Au4Lu (space group No. 139) by vdW-DF-cx -> formation energy -0.4 eV/atom
CoRh4 (space group No. 12) by DFT-LDA -> density of states within about 0.4 eV of the Fermi level 1.369 states/eV per atom, spin polarisation near the Fermi level -5.08 %, largest spin moment on one atom 1.551 μB
Fr2Hg2Li2Se3Te (space group No. 5) by vdW-DF-cx (remark: doubtful: it includes the strain energy of another functional's geometry) -> energy of mixing from FrLiHgSe2 and FrLiHgTe2 in the I-4m2 structure 6.606 meV/atom
BrCa4ClH6 (space group No. 12), +0.75% (010) biaxial strain by r²SCAN -> longest distance from Ca to its first shell of neighbours 2.688 Å, strain normal to the (010) plane -0.464 %
MgNiZn5 (space group No. 123), cell parameters taken from NiAgZn5 by GGA-PBEsol -> density of states within about 0.2 eV of the Fermi level 0.359 states/eV per atom
IrSi (space group P4/nmm) by HSE (remark: without LO-TO splitting) -> highest zone-center phonon 404 cm-1
GaI4In3Te4 (space group No. 1) by r2SCAN+D3(BJ) -> volume 39 Å³/atom
AgAuPSbSr2 (space group No. 8) by r²SCAN -> density 6.748 g/cm³, mean distance to the nearest neighbour 2.860 Å, lattice constant a 18.86 Å, lattice constant b 4.587 Å, lattice constant c 7.931 Å, β of the conventional cell 114.8 °
BGa2P3 (space group No. 156) by GGA-PBEsol -> elastic constant C13 48.35 GPa, elastic constant C33 240.1 GPa, elastic constant C44 59.79 GPa, Poisson's ratio (Hill average) 0.232, Vickers hardness (empirical estimate) 9.897 GPa, longitudinal speed of sound in a polycrystal 6.917 km/s
La3OY (space group No. 221), at 0.5 GPa by GGA-PBEsol (remark: without LO-TO splitting) -> highest zone-center phonon 298 cm-1
Ba2ZnIn (space group Fm-3m) by r2SCAN+D4 -> volume 36 Å³/atom
BaLi4Sb2 (space group No. 166), cell parameters taken from Li4BaAs2 by MVS -> computed band gap 0.7 eV
IrKS2 (space group No. 166) by GGA-PBEsol -> elastic constant C13 43.37 GPa, elastic constant C33 84.52 GPa, elastic constant C44 36.43 GPa, Poisson's ratio (Hill average) 0.261, longitudinal speed of sound in a polycrystal 4.621 km/s, transverse speed of sound in a polycrystal 2.627 km/s
Sr2AsCl (space group R-3m), +1% biaxial strain in the (0001) plane by SevenNet-l3i5 (machine-learned potential) -> energy relative to the unstrained cell 1.001 meV/atom, mean in-plane stress, positive in tension 0.503 GPa
As3CdGeIn2Sb (space group No. 8), +0.75% uniaxial deformation along [010] by r²SCAN (remark: doubtful: differences from other cells or methods may come from unequal k-meshes, smearings or other settings; without LO-TO splitting) -> highest zone-center phonon 249 cm-1
B4InSb5 (space group No. 44) by GGA-PBEsol -> density of states within about 0.2 eV of the Fermi level 0.141 states/eV per atom
MoTiZn4 (space group No. 123) by r²SCAN -> resistivity from phonons at 300 K (in the basal plane) 12.23 μΩ cm, resistivity from phonons at 300 K (along c) 36.15 μΩ cm, electron-phonon coupling constant λ 0.262, electrons' mean free path at 300 K 11.03 nm
CuIn5 (space group No. 164) by HSE -> lowest optical phonon at the zone centre (negative if imaginary) 12.99 cm⁻¹
Nb2S2Se4Ta (space group No. 156) by r²SCAN (remark: doubtful: it includes the strain energy of another functional's geometry) -> formation energy -1.0 eV/atom
InNa2O4Y (space group No. 10), cell parameters taken from Na2YBiO4 by r2SCANh -> computed band gap 3.4 eV
Ag2GaInTi2 (space group No. 187) by r²SCAN -> volume 18 Å³/atom
CdBi2PbO6 (space group R3) by HSE (remark: without LO-TO splitting) -> highest zone-center phonon 579 cm-1
AlAuS2 (space group No. 13), +2.25% uniaxial deformation along [001] by PET-OMat-S+D3(BJ) (machine-learned potential) -> volume 19 Å³/atom
Hf2S4Br3Cl (space group P1) by r2SCAN+D3(BJ) -> volume 25 Å³/atom